Simulation summary

Calculations on the 197Au Mössbauer spectrum of Au2NbNi3 (space group Cmmm) with r2SCAN yield an Au Mössbauer ΔEQ of -0.34 mm/s, a gold electric field gradient (Vzz) of -3.22 ×10²¹ V/m² and an asymmetry parameter η of the Au EFG tensor of 0.10.
Calculations on the 193Ir Mössbauer spectrum of CaIr2NbTa (space group I-4m2) with r2SCAN yield an Ir Mössbauer ΔEQ of -4.15 mm/s, an iridium electric field gradient (Vzz) of -26.9 ×10²¹ V/m² and an asymmetry parameter η of the Ir EFG tensor of 0.07.